r²SCAN ΔSCF on HSE06 geometries run on SiO2/Si(001), Si atom (bonded to 3 O at 1.60 to 1.62 Å and 1 Sb at 2.63 Å; bonded to the added Sb; 0.1 Å into the Si from the interface) at a Si dangling bond (backed by three Si, a model of the Pb1 centre) with Sb in place of the Si (charge 0; 0.3 Å into the Si from the interface) in a stack (remark: atoms' shifts narrowly missed their lab check; one small model of the interface; the frozen core made Si's shifts 12% too large in test molecules) finished: Si 2p core-level shift relative to the same atom in the defect-free structure = 0.00 eV
r²SCAN ΔSCF run on ordered Hf0.5Zr0.5O2 (space group Pc), (La_Zr–Si_Hf) defect complex, polar orthorhombic phase, Hf and Zr in alternate (001) planes, charge -1, atom: Si with 4 O at 1.65 to 1.70 Å, part of the defect (remark: such values missed their lab check; the frozen core may make Si's shifts 10 to 20% too large) finished: Si 2p core-level binding energy shift relative to substitutional Si on the Hf site in charge state 0 = -0.42 eV, Si 2p initial-state CLS vs. Si_Hf (q = 0) = -0.37 eV, core-hole screening contribution to the Si 2p binding-energy shift with respect to substitutional Si_Hf with charge 0 = -0.05 eV